Relaxed structures from a DFT study of the aqueous cleavage of the Ga-Sb bond of GaCl2(H2O)-SbH2 (a cluster model of GaSb) by HCl; 3 further explicit waters, its parts already together

They can include metastable forms and fragments. Learned potentials proposed many of the starting structures.

An intermediate (3 Cl, 1 Ga, 11 H, 4 O and 1 Sb atoms, singlet), relaxed in B3LYP-D4 in a continuum of water:
20
pbc="F F F"
O -2.7 -0.811 1.556
Ga 0.772 -0.794 -0.331
Cl 0.806 -2.132 -2.201
Cl 2.614 -1.633 0.761
Sb 2.36 1.249 -1.545
Cl -2.024 2.193 0.868
O -0.908 0.18 -1.145
O -0.547 -1.974 0.653
O 0.524 0.547 1.25
H -2.594 0.16 1.419
H -2.792 -0.923 2.516
H 1.732 2.22 -2.785
H 2.999 2.48 -0.571
H -1.386 -1.524 1.005
H -0.836 -2.742 0.132
H -0.751 0.56 -2.025
H 3.793 0.773 -2.313
H 0.533 0.128 2.128
H -0.278 1.137 1.226
H -1.318 0.906 -0.599

The reactants' complex (3 Cl, 1 Ga, 11 H, 4 O and 1 Sb atoms, singlet), relaxed in B3LYP-D4 in a continuum of water:
20
pbc="F F F"
O -1.005 -0.186 1.484
Ga -0.723 1.774 1.359
Cl 0.316 2.138 3.32
Cl -2.848 2.477 1.577
Sb 0.628 2.298 -0.824
Cl 2.968 -0.677 -1.288
O 1.295 -1.491 1.692
O -0.066 -2.135 -2.196
O -2.085 -0.994 -0.748
H -0.034 -3.093 -2.044
H -0.135 -0.681 1.572
H -0.76 2.589 -1.779
H 0.862 3.954 -0.467
H 2.276 0.458 -1.255
H 1.789 -1.212 2.48
H 1.88 -1.274 0.946
H 0.813 -1.817 -1.929
H -1.358 -1.389 -1.292
H -2.373 -0.209 -1.24
H -1.44 -0.53 0.634
